DFT results

PBE run on Hf3Ti2N5 (space group C2/m) (remark: without LO-TO splitting) finished: highest zone-center phonon = 567 cm-1
PBEsol run on AuPt (space group P4/mmm), (1 1 0)-oriented surface, 5.9 Å film finished: surface energy = 1.67 J/m2
TPSS run on AlB2-type yttrium diboride (space group P6/mmm), Cl_B defect, under -1% of biaxial strain in the (0001) plane, 1 in 16 finished: density of states within about 0.4 eV of the Fermi level = 0.263 states/eV per atom
PBE run on columbium carbide, film, in (0001) orientation,, about 9 Å thick finished: calculated band gap = 0.00 eV
PBE run on ScTaC2 (space group R-3m) finished: volume = 11.7 Å³/atom
LDA run on pseudobrookite magnesium dititanate, (0 0 1)-oriented surface, 15.2 Å film finished: electron affinity = 4.51 eV
PBEsol+D3 run on Mg3ZnS4 (space group R-3m), (11-20)-oriented surface, 7.3 Å film finished: calculated smallest direct gap = 1.748 eV
r2SCAN+rVV10 run on Cs3TlSn2Cl12 (space group P-4m2) finished: volume = 29.3 Å³/atom